We ran PBEsol on Au3 Ni1 in I4/mmm and found that its formation energy is 0.07 eV/atom.